Calculated properties

Formula; Symmetry; System; Theory; Maximum host-atom displacement Δr_max [Å]
trigonal Ta4V2C3; P3m1; neutral native tantalum interstitial (Ta_i), 36-site supercell; r²SCAN; 0.297